DFT results

Task: estimate the PET-OMat-S (machine-learned potential) result for monoclinic Na2AcYTe4 (P2/m).
Answer: bulk modulus 26 GPa

Q: What does MS2 give for tetragonal MgAu2GeO4 (I-4) (remark: doubtful: it includes the strain energy of another functional's geometry)?
A: The formation enthalpy is -1.1 eV/atom.

Task: estimate the DFT-r2SCAN result for monoclinic InAl3Ga2N6 (Cm) (+3% biaxial strain parallel to (001)).
Answer: longest center-to-vertex distance in the In coordination polyhedron 2.200 Å and strain perpendicular to the (001) plane -1.688 %

Q: What does DFT-r2SCAN give for Hf3TaC4 (P4/mmm)?
A: The electrical resistivity at 300 K is 17 micro-ohm cm.

Q: What does DFT-r2SCAN give for tetragonal CuGaSiSe4 (I-4)?
A: The calculated smallest direct gap is 1.881 eV.

Q: What does HSEsol+SOC give for trigonal InGa3P3Sb (P3m1) (-0.8% biaxial strain parallel to (11-20)) (remark: doubtful: the gap is so narrow that the bands may be crossed or inverted)?
A: The calculated smallest direct gap is 0.096 eV.

Task: estimate the PET-OMAD-S (machine-learned potential) result for Y2AuCuGe2 (P3m1).
Answer: bulk modulus 97 GPa

Q: What does r2SCAN+D3(BJ)-ATM give for Ga2NSb (Pmc21) (at 6 GPa)?
A: The N(E) within ~0.2 eV of E_F is 0.163 states/eV per atom.

Task: estimate the rVV10 result for Al6GaN3As4 (R3m).
Answer: formation enthalpy -0.4 eV/atom

Q: What does r2SCAN+SOC give for Mg4IrPtSi2 (P-6m2)?
A: The formation enthalpy is -0.7 eV/atom.

Q: What does DFT-r2SCAN give for tetragonal AgHg2InTe4 (I-42m)?
A: The V/N is 35 A^3/atom.

Q: What does MACE-MPA-0 (machine-learned potential) give for tetragonal Ga4Si (I4/m) (remark: doubtful: it relaxed to a cell whose proportions differ from the given one's by over 8%)?
A: The V/N is 18 A^3/atom.